Simulation summary

At the DFT-r2SCAN level, CsCl-type ITl shows a unit-cell parameter a of 4.245 Å. Measurements on it find a = 4.21 Å (CsCl type).